Calculated properties

At the PBEsol level, Zn16Se15Br (space group Cm) shows a rigidity modulus of 22 GPa and a Young's modulus of 58 GPa.
According to PBEsol, V2Sb (space group I4/mmm) has a total magnetic moment per atom of 0.0 μ_B/atom.
According to r²SCAN+rVV10, PbSn₄Te₅ (space group I4/mmm, #139) has a V/N of 32 Å³/atom.
According to r²SCAN, the (111) face of Ca₂Au₃As (space group Cmce, #64) has a specific surface energy of 0.6 J/m2.
At the a fit to the RPA's screening (on r²SCAN's bands) level, Mg4HgS5 (space group R3m) shows an inverse screening radius of 1.19 Å⁻¹.
As measured, WSe2 (P63/mmc) has a smallest direct gap of 1.78 eV (2H, single crystal, 117 K, A exciton series limit, n = 2 to 5, thickness above 200 nm, exciton absorption series) and a band gap of 1.2 eV (n-type). According to HSE06, 2H-WSe₂ (space group P6₃/mmc, #194) has a calculated minimum direct band gap of 1.94 eV and a calculated band-gap energy (incl. SOC) of 1.41 eV.
At the r²SCAN+rVV10 level, the (010) surface of NbSi (space group Cmcm) shows a workfunction of 4.6 eV.
At the r²SCAN+rVV10 level, a neutral F vacancy in HgF2 (space group Fm-3m) shows a change in total cell magnetization due to one vacancy of 0.00 μ_B.